The reaction O-H* + HfCl4 → O-HfCl3* + HCl on aminated m-HfO2(001) (3.8 μ-NH2 and 3.8 μ-OH per nm²) (1.06 nm² supercell, gas pressure 10 Pa) was studied in transition-state theory on ωB97M-V//r²SCAN+rVV10 (remark: r2SCAN+rVV10 missed its lab check on sticking probabilities; the slab has a lower form), where its Arrhenius activation energy Ea with the adsorbed state as initial state, T = 250 °C equals 1.11 eV, its log10(k/s⁻¹) from the adsorbed state at 250 °C equals 2.0, its log10 kr (reverse reaction, kr in s⁻¹) at 250 °C equals 2.2 and its log10 of the reactive sticking probability at 250 °C equals 0.0. Within transition-state theory on rev-vdW-DF2//r²SCAN+rVV10, the reaction [C4H9S]* + WOCl4 → Cl* + [C4H9S]WOCl3* at a full inhibitor layer of butanethiol (bound by BuSH → C4H9S* + ½ H2; 5.6 per nm²), less one molecule per cell, on pristine TiN(100) (1.78 nm² supercell, gas pressure 10 Pa) (remark: not checked against measurements; from a constrained structure, not a true saddle; other bonds change too; the adsorbed precursor is ionized, so this holds only at about one per cell; the reference layer relaxed to a lower form; the top may be a constrained point on the way into the layer; with estimated vibrations) is found to have an Arrhenius activation energy Ea with the adsorbed state as initial state, T = 400 °C of 0.68 eV, a log10(k/s⁻¹) from the adsorbed state at 400 °C of 7.1 and a log10 of the gross forward rate per site in s⁻¹ at 400 °C, not corrected for the reverse reaction of -0.6. The reaction [C6H5O3P]H* + MoO2Cl2 → [C6H5O3P]MoO2Cl* + HCl at a full inhibitor layer of phenylphosphonic acid (bound by PhPO3H2 + OH* → PC6H6O3* + H2O; 3.4 per nm²), less one molecule per cell, on a-SiO2 (4.1 OH/nm²) (1.45 nm² supercell, gas pressure 10 Pa) was studied in transition-state theory on HSE06-D3(BJ)//r²SCAN+rVV10 (remark: not checked against measurements; one patch of a glass that a learned potential made; the slab has a lower form; with estimated vibrations), where its Arrhenius activation energy Ea with the adsorbed state as initial state, T = 400 °C equals 1.14 eV, its log10(k/s⁻¹) from the adsorbed state at 400 °C equals 4.7 and its log10 of the reactive sticking probability at 400 °C equals -2.0.